DFT results

Formula & Functional & Remark & Result \\
\hline
TaC(100)/BaCu2O2(112) & r2SCAN+rVV10 & this method failed a lab check: work of separation & interfacial work of separation 1.66 J m-2 \\
1L-SrFI/1L-In2Se3-tet & r2SCAN+rVV10 with HSE06 band edges & - & conduction band offset of SrFI with respect to In2Se3-tet 2.20 eV \\